First-principles data

Formula  System  Method  Calculated E_gap [eV]
SnSSe  freestanding sheet, +2% biaxial strain in its plane  GGA-PBEsol  1.03